- rubidium manganese trichloride [Pnma, #62]: r2SCAN+U+rVV10 density 3.22 g/cm3, energy above the convex hull of competing phases -11 meV per atom [measured: RbMnCl3 (hexagonal, hexagonal BaTiO3 type, P63/mmc): density 3.1 g/cm³ (immersion)]
- Li2ZnTiO4 [P2/m, #10]: HSE06 computed E_gap 3.41 eV
- Ca2MnSbO6 [P-1]: r2SCAN density 5.01 g/cm3, energy above the convex hull of competing phases 3 meV per atom, cohesive energy 5.19 eV/atom
- Y6Ni2Sn [Immm, #71]: r2SCAN density 5.50 g/cm3, energy above the convex hull of competing phases 35 meV per atom, cohesive energy 4.55 eV/atom, density of states at the Fermi level 0.76 per eV per atom
- lithium hydrosulfide [Pmc21, #26]: PBE density 1.38 g/cm3, energy above the convex hull of competing phases -23 meV per atom, cohesive energy 3.09 eV/atom [measured: LiHS (P42/mmc): density 1.38 g/cm³]
- β-alumina-type RbGa11O17: r2SCAN formation energy per atom -2.09 eV/atom
- K4Te2(CO3) [P-3m1, #164]: r2SCAN computed E_gap 1.35 eV
- La2Nb2As2O3 [I4/mmm, #139]: r2SCAN formation energy per atom -2.32 eV/atom
- Sc2TcO5 [C2/m]: r2SCAN total magnetic moment per atom 0.25 μB per atom
- LiAg2BaTe4 [I4mm, #107]: PET-MAD, harmonic (on a structure that the potential relaxed and DFT didn't) wavenumber of the lowest-lying q = 0 optical phonon computed with an ML potential (negative for an unstable mode) -63 cm^-1, MLIP highest zone-center phonon frequency without the non-analytical correction 132 cm^-1, lowest phonon frequency at cell-doubling wavevectors from a machine-learning potential (negative if imaginary) -63 cm^-1, wavenumber of the largest imaginary mode from a machine-learned force field (written as negative, 0 if absent) -63 cm^-1, MLIP maximum phonon frequency 144 cm^-1
- AuTaO4 [C2/c, #15]: r2SCAN G 45 GPa, tensile modulus 111 GPa
- Cd2Mn3O8 [C2/m, #12]: PBEsol total magnetic moment per atom 0.23 μB per atom
- Bi4Co3MnO12 [P1, #1]: r2SCAN formation energy per atom -1.34 eV/atom
- LuB2C4 [Cmmm, #65]: r2SCAN total magnetic moment per atom 0.00 μB per atom
- Cs2NbTe3 [C2/m, #12]: PBE atomic volume 44.1 A^3/atom
- Rb2Be3TeSe3 [Cc, #9]: HSEsol formation energy per atom -0.99 eV/atom
- LuY2O4Br [Cmcm, #63]: HSE06 total magnetic moment per atom 0.00 μB per atom
- Au5Hg2P6 [C2/m, #12]: r2SCAN+rVV10 total magnetic moment per atom 0.00 μB per atom
- BiCuW2O8 [P-1, #2]: PBE total magnetic moment per atom 0.00 μB per atom
- BaSnS2 [C2/c]: r2SCAN+rVV10 formation energy per atom -1.48 eV/atom
- FeVSb2O8 [Imm2, #44]: r2SCAN+U total magnetic moment per atom 0.25 μB per atom
- K3Ag3As2 [I-43m]: r2SCAN density 4.47 g/cm3, energy above the convex hull of competing phases 196 meV per atom, cohesive energy 2.36 eV/atom
- Cs2NaP [P63/mmc, #194]: r2SCAN+rVV10 atomic volume 37.3 A^3/atom
- YMnAsO [P4/nmm, #129]: r2SCAN linear response θCW (linear response) -3088 K
- defect chalcopyrite CdGa2S4 [I-4]: r2SCAN density 3.95 g/cm3, energy above the convex hull of competing phases -34 meV per atom [measured: density 4.03 g/cm³ (defect chalcopyrite)]
- Ra2SbCl [Fm-3m, #225]: HSEsol atomic volume 36.2 A^3/atom
- TlLuSI2 [Pnma, #62]: PBE total magnetic moment per atom 0.00 μB per atom
- RbTlAu2I4 [P2/m, #10]: r2SCAN+rVV10 atomic volume 38.4 A^3/atom
- barium zinc fluoride [Cmc21, #36]: r2SCAN total magnetic moment per atom 0.00 μB per atom
- MoSI [F-43m, #216]: r2SCAN+D4 total magnetic moment per atom 0.00 μB per atom
- LiNdS2 [R-3m, #166]: PBE density 4.02 g/cm3, energy above the convex hull of competing phases 16 meV per atom
- BC2N [R3m, #160]: r2SCAN computed smallest direct gap 6.31 eV